1. Ta₅Nb₂V [Pbam]: r2SCAN formation energy from the elements 0.0 eV atom⁻¹
2. CaEuCd₂Pb₂ [P3m1]: r2SCAN nearest-neighbour Cd–Pb distance 2.97 Å, nearest-neighbour Ca–Cd distance 3.26 Å, nearest-neighbour Eu–Cd distance 3.30 Å